Q: What does transition-state theory on HSE06-D3(BJ)//r2SCAN+rVV10 give for tris(dimethylamino)silane adsorbed on a full inhibitor layer of (dimethylamino)trimethylsilane (bound by SiMe3(NMe2) + H* → SiC3H9* + C2H7N; 2.8 per nm²) on amorphous SiO2 with 4.1×10¹⁴ OH/cm² (in-plane cell area 1.45 nm², pressure of the gas 10 Pa) (remark: not checked against measurements; one patch of a glass that a learned potential made; the slab has a lower form; with estimated vibrations)?
A: The log₁₀ of the equilibrium fractional surface coverage of the undissociated molecule at 250 °C, reactions excluded is -8.7.